When a substitutional Hf impurity at the Ni site in ε-FeSi-type nickel monosilicide (1 in every 16 substituted) is calculated with r²SCAN, the N(E) within ~0.4 eV of E$_{F}$ is 0.316 states/eV per atom.

We ran optB88-vdW on a substitutional Zr impurity at the Ca site in CaLa$_{5}$ (#123) (1 in every 4 substituted) and found that its N(E) within ~0.4 eV of E$_{F}$ is 1.593 states/eV per atom.

When Co$_{7}$Pt (#225) is calculated with r²SCAN, the N(E) within ~0.4 eV of E$_{F}$ is 0.863 states/eV per atom, the spin polarization ratio near the Fermi energy is -70.92 %, the maximum atom-resolved spin moment is 1.982 μB and the ΔH$_{mix}$ from the Fm$\bar{3}$m end members Co and Pt is -11.37 meV atom⁻¹.

We ran TM on GeSi$_{8}$C$_{3}$ (#25) and found that its N(E) within ~0.4 eV of E$_{F}$ is 0.113 states/eV per atom.

We ran LDA on Co$_{2}$Al$_{5}$ (#194) and found that its N(E) within ~0.4 eV of E$_{F}$ is 0.284 states/eV per atom.

We ran LDA on ordered TaW$_{0.25}$Mo$_{0.75}$ (#47) and found that its N(E) within ~0.4 eV of E$_{F}$ is 0.772 states/eV per atom.

We ran WC on a neutral vacancy on the Ni sublattice (next to 4 Fe, 4 Ni, 2 Pd and 2 Pt) in Fe$_{3}$Pt$_{4}$PdNi$_{4}$ (#6) (calculated in a cell of 24 atoms) and found that its N(E) within ~0.4 eV of E$_{F}$ is 0.903 states/eV per atom, its spin polarization ratio near the Fermi energy is -49.74 %, its total magnetization of the cell is 27.23 μB and its maximum atom-resolved spin moment is 3.216 μB.

When a neutral Zr vacancy in ZrNi4Ag (F-43m) (24-atom cell) is calculated with vdW-DF-C09, the N(E) within ~0.4 eV of E$_{F}$ is 1.045 states/eV per atom, the total magnetization of the cell is 0.004 μB and the maximum atom-resolved spin moment is 0.002 μB.

When a substitutional Al impurity at the Pt site in Sr$_{6}$RhPt (#163) (1 in every 4 substituted) is calculated with optB88-vdW, the N(E) within ~0.4 eV of E$_{F}$ is 0.691 states/eV per atom.

When Sr$_{3}$Cu$_{2}$Zn$_{2}$As$_{4}$ (#164) is calculated with PBEsol, the N(E) within ~0.4 eV of E$_{F}$ is 0.103 states/eV per atom.

When Ti$_{3}$Nb$_{2}$C$_{2}$N$_{3}$ (#139) is calculated with r2SCAN+D3(BJ)-ATM, the N(E) within ~0.4 eV of E$_{F}$ is 0.376 states/eV per atom.

When a substitutional Cu impurity at the Au site (next to 7 Au and 3 In) in Au$_{7}$In$_{3}$ (#165) (1 in every 42 substituted) is calculated with vdW-DF3-opt2, the N(E) within ~0.4 eV of E$_{F}$ is 0.258 states/eV per atom.

When ordered Sc$_{2}$In$_{0.5}$Ga$_{0.5}$ (#38) is calculated with PBEsol, the N(E) within ~0.4 eV of E$_{F}$ is 1.179 states/eV per atom.

We ran r²SCAN on a substitutional In impurity at the Ag site in MgY$_{3}$Ag$_{4}$ (#123) (1 in every 16 substituted) and found that its N(E) within ~0.4 eV of E$_{F}$ is 0.656 states/eV per atom.

We ran optPBE-vdW on Pd$_{3}$Si (#82) and found that its N(E) within ~0.4 eV of E$_{F}$ is 0.424 states/eV per atom.

When ordered Cr$_{3}$Sn$_{0.75}$Si$_{0.25}$ (#202) is calculated with HSE06, the N(E) within ~0.4 eV of E$_{F}$ is 0.610 states/eV per atom and the ΔH$_{mix}$ relative to Cr$_{3}$Si (Pm$\bar{3}$n) and Cr$_{3}$Sn (Pm$\bar{3}$n) is 4.947 meV atom⁻¹.

When Pt$_{2}$Pd$_{12}$CdAg (#139) is calculated with PBEsol, the N(E) within ~0.4 eV of E$_{F}$ is 1.374 states/eV per atom.

We ran r2SCAN+SOC on a neutral vacancy on the Rh sublattice (5-fold site) in La$_{2}$Rh$_{3}$GaSi$_{4}$ (#115) (calculated in a cell of 30 atoms) and found that its N(E) within ~0.4 eV of E$_{F}$ is 0.463 states/eV per atom.

When neutral antisite Ag on the Al sublattice (next to 3 Ir) in IrAg$_{2}$CuAl$_{4}$ (#156) (calculated in a cell of 32 atoms) is calculated with r²SCAN, the N(E) within ~0.4 eV of E$_{F}$ is 0.250 states/eV per atom.

We ran PBEsol on neutral antisite Y on the Mg sublattice in Mg$_{2}$YPd$_{4}$Zn (#166) (calculated in a cell of 32 atoms) and found that its N(E) within ~0.4 eV of E$_{F}$ is 0.429 states/eV per atom.

When Mg$_{2}$Ni$_{3}$In (#194) is calculated with HISS, the N(E) within ~0.4 eV of E$_{F}$ is 0.372 states/eV per atom.

When a neutral H interstitial in RuNi$_{6}$Zn (#123) (calculated in a cell of 32 atoms) is calculated with LDA, the N(E) within ~0.4 eV of E$_{F}$ is 1.347 states/eV per atom.

When Mn2IrN (P-6m2) is calculated with r2SCAN+rVV10, the N(E) within ~0.4 eV of E$_{F}$ is 0.987 states/eV per atom.

When a substitutional Pd impurity at the Au site (next to 3 Au) in Ba$_{2}$Au$_{3}$Ge (#25) (with 16.7% palladium) is calculated with LDA, the N(E) within ~0.4 eV of E$_{F}$ is 0.536 states/eV per atom.

We ran r2SCAN+D3(BJ) on P substituting for S (site 5 of 6) in SnNbVS6 (P3m1) (4.17% P) (remark: doubtful: the cells may differ in a second way, such as a distortion that only some of them made, so their differences needn't come from the stated change) and found that its N(E) within ~0.4 eV of E$_{F}$ is 0.342 states/eV per atom, its spin polarization ratio near the Fermi energy is 37.30 %, its total magnetization of the cell is 3.68 μB and its maximum atom-resolved spin moment is 1.296 μB.

We ran MS0 on a neutral vacancy on the Ir sublattice in Mg$_{4}$IrRh$_{3}$ (#166) (calculated in a cell of 32 atoms) and found that its N(E) within ~0.4 eV of E$_{F}$ is 0.638 states/eV per atom.

When a neutral H interstitial in Hf$_{9}$In$_{2}$Al (#123) (calculated in a cell of 24 atoms) is calculated with r2SCAN+SOC, the N(E) within ~0.4 eV of E$_{F}$ is 0.745 states/eV per atom.

We ran r²SCAN on a neutral vacancy on the Fe sublattice in Ru$_{2}$FeAl (#123) (calculated in a cell of 32 atoms) and found that its N(E) within ~0.4 eV of E$_{F}$ is 0.689 states/eV per atom, its spin polarization ratio near the Fermi energy is 14.05 %, its total magnetization of the cell is 21.1 μB and its maximum atom-resolved spin moment is 3.065 μB.

We ran r²SCAN on a substitutional Mn impurity at the Ni site (site 3 of 4) in Ni$_{4}$In$_{3}$Bi$_{3}$ (#6) (with 25% manganese) and found that its N(E) within ~0.4 eV of E$_{F}$ is 0.551 states/eV per atom, its spin polarization ratio near the Fermi energy is -10.41 %, its total magnetization of the cell is 3.969 μB and its maximum atom-resolved spin moment is 3.753 μB.

We ran vdW-DF3-opt2 on Si substituting for Ga in NiGaSn (F-43m) (1 in 8) and found that its N(E) within ~0.4 eV of E$_{F}$ is 0.359 states/eV per atom.

We ran HSE06+D3(BJ) on Hf$_{3}$TaS$_{7}$Se (#156) and found that its N(E) within ~0.4 eV of E$_{F}$ is 0.179 states/eV per atom.

When Ta3TiSi4 (Cmc21) is calculated with PBEsol, the N(E) within ~0.4 eV of E$_{F}$ is 0.520 states/eV per atom and the ΔH$_{mix}$ relative to TiSi (Pnma) and TaSi (Pnma) is -15.46 meV atom⁻¹.